formula, space group, method, result
LiTiRhPb, #216, PET-OMAD-S (machine-learned potential), GH 39.39 GPa; Hill Young's modulus EH 107.0 GPa; elastic constant C11 158.2 GPa; elastic constant C12 109.3 GPa; elastic constant C44 54.17 GPa; Voigt-Reuss-Hill Poisson ratio ν_VRH 0.358
ScY4N5, #87, PBEsol, GH 131.5 GPa; Hill Young's modulus EH 315.9 GPa; elastic constant C11 355.5 GPa; elastic constant C12 89.45 GPa; elastic constant C13 86.16 GPa; elastic constant C33 352.7 GPa
In3B2As4Sb, #160, PET-MAD-S 1.6 (machine-learned potential), GH 23.97 GPa; Hill Young's modulus EH 63.91 GPa; elastic constant C11 83.17 GPa; elastic constant C12 39.43 GPa; elastic constant C13 51.65 GPa; elastic constant C33 152.8 GPa
Na3HF2, #164, PET-MAD-S 1.6 (machine-learned potential), GH 29.61 GPa; Hill Young's modulus EH 70.39 GPa; elastic constant C11 76.56 GPa; elastic constant C12 16.91 GPa; elastic constant C13 19.63 GPa; elastic constant C33 73.67 GPa
Cd2GeS4, #82, PET-MAD-S 1.6 (machine-learned potential), GH 17.86 GPa; Hill Young's modulus EH 46.15 GPa; elastic constant C11 55.34 GPa; elastic constant C12 38.51 GPa; elastic constant C13 26.20 GPa; elastic constant C33 45.90 GPa
CdIn4P4Se, #160, MACE-MPA-0 (machine-learned potential), GH 23.68 GPa; Hill Young's modulus EH 62.94 GPa; elastic constant C11 100.4 GPa; elastic constant C12 44.07 GPa; elastic constant C13 38.09 GPa; elastic constant C33 109.9 GPa
Ni2AgSn, P63/mmc, PET-OMat-S (machine-learned potential), GH 31.51 GPa; Hill Young's modulus EH 86.79 GPa; elastic constant C11 177.5 GPa; elastic constant C12 129.1 GPa; elastic constant C13 66.75 GPa; elastic constant C33 185.0 GPa
Hf2ZrInC, #123, PET-OMat-S (machine-learned potential), GH 67.92 GPa; Hill Young's modulus EH 174.8 GPa; elastic constant C11 256.9 GPa; elastic constant C12 84.58 GPa; elastic constant C13 80.24 GPa; elastic constant C33 227.7 GPa